Computed values

adsorbed Ti(N(CH$_3$)$_2$)Cl$_2$ on the nitrogen/titanium-terminated (100) surface of TiN was studied in rev-vdW-DF2, where its smallest bond length between Ti of the adsorbate and N of the surface equals 1.95 Å, its shortest bond between an Ti atom of the adsorbate and an Ti atom of the surface equals 2.75 Å, its smallest bond length between N of the adsorbate and Ti of the surface equals 2.26 Å, its smallest bond length between Cl of the adsorbate and Ti of the surface equals 2.70 Å, its adsorbate Ti–N bond length equals 2.02 Å and its adsorbate C–N bond length equals 1.47 Å.